PET-OMAD-S (machine-learned potential) run on hexagonal LaPt3Al2 (P6/mmm), +2.25% shear strain between [0001] and [11-20] finished: elastic strain energy = 1.753 meV per atom, shear component of the stress tensor = 1.372 GPa
PBEsol run on tetragonal ScCuCo2C (P4/mmm) finished: volume per atom = 11.2 A^3/atom